Computed values

zero-bias junction of w-AlN(0001) with C-terminated TaC(111) on both sides, 8 cation planes thick, rock-salt TaC strained to fit the film, abrupt single-domain model, planes counted from the interface that the polarization points away from by r2SCAN+rVV10 (remark: not checked against measurements) => mean cation Bader charge in cation plane 7 2.40 e, mean cation Bader charge in cation plane 8 2.38 e
MFM capacitor of tetragonal (P4mm) KNbO₃ (001) with its Ru-terminated RuAl(001) top and bottom electrodes shorted, 17 cation planes thick, ending in KO, CsCl-type RuAl strained to fit the film, abrupt single-domain model, planes counted from the interface that the polarization points away from by r2SCAN+rVV10 (remark: not checked against measurements; the electrode is strained by up to 5.8%) => mean cation Bader charge in cation plane 7 0.83 e, mean cation Bader charge in cation plane 8 2.86 e, mean cation Bader charge in cation plane 9 0.83 e, mean cation Bader charge in cation plane 10 2.85 e, mean cation Bader charge in cation plane 11 0.83 e, mean cation Bader charge in cation plane 12 2.85 e
a shorted capacitor of wurtzite Al0.67Sc0.33N (0001) between Al(111) electrodes, 8 cation planes thick, ordered alloy with zigzag chains of the rarer cation, fcc Al strained to fit the film, abrupt single-domain model, with 1 N removed and 1 O added for each outermost cation at its top interface, polarized away from the top interface, planes counted from the interface that the polarization points away from by r2SCAN+rVV10 (remark: not checked against measurements) => mean cation Bader charge in cation plane 7 2.23 e, mean cation Bader charge in cation plane 8 2.05 e
zero-bias junction of w-AlN(0001) with Ti-terminated TiN(111) on both sides, 16 cation planes thick, rock-salt TiN strained to fit the film, abrupt single-domain model, planes counted from the interface that the polarization points away from by r2SCAN+rVV10 (remark: not checked against measurements) => mean cation Bader charge in cation plane 7 2.40 e, mean cation Bader charge in cation plane 8 2.40 e, mean cation Bader charge in cation plane 9 2.40 e, mean cation Bader charge in cation plane 10 2.40 e, mean cation Bader charge in cation plane 11 2.40 e, mean cation Bader charge in cation plane 12 2.40 e